Task: estimate the DFT (PBEsol) result for tetragonal Sn₂GeSi (space group P4̄m2) (remark: doubtful).
Answer: elastic stiffness coefficient c44 37.13 GPa, Poisson's ratio from the Hill-averaged bulk and shear moduli 0.276, calculated Vickers hardness (empirical relation) 4.529 GPa, polycrystalline longitudinal elastic wave velocity v_l 4.370 km s⁻¹, speed of sound (shear waves, polycrystal) 2.432 km s⁻¹ and Θ_D (elastic) 266.6 K

Q: What does MACE-MPA-0+D3(BJ) (machine-learned potential) give for rhombohedral MgCdZn₃O₅ (magnesium cadmium zinc oxide) (space group R3m)?
A: The elastic stiffness coefficient c44 is 27.75 GPa, the Poisson's ratio from the Hill-averaged bulk and shear moduli is 0.368, the polycrystalline longitudinal elastic wave velocity v_l is 5.577 km s⁻¹, the speed of sound (shear waves, polycrystal) is 2.551 km s⁻¹ and the Θ_D (elastic) is 365.1 K.

Task: estimate the PET-OMat-S (machine-learned potential) result for trigonal MnCdPI (space group P3m1).
Answer: elastic stiffness coefficient c44 1.66 GPa and Poisson's ratio from the Hill-averaged bulk and shear moduli 0.428

Q: What does MACE-MPA-0 (machine-learned potential) give for tetragonal YGe₂NbO₈ (space group I4̄)?
A: The elastic stiffness coefficient c44 is 52.35 GPa, the Poisson's ratio from the Hill-averaged bulk and shear moduli is 0.332, the polycrystalline longitudinal elastic wave velocity v_l is 6.972 km s⁻¹, the speed of sound (shear waves, polycrystal) is 3.499 km s⁻¹ and the Θ_D (elastic) is 524.9 K.